* rock-salt CaSe in Fm-3m, -1.2% uniaxial strain along [111]: DFT-PBEsol strain energy 0.829 meV atom⁻¹, uniaxial stress σ (positive in tension) -0.819 GPa